First-principles data

Si: silicon with 3 N added, in charge state −1, structure c4b03f
functional: PBEsol
energy relative to the starting structure: -0.45 eV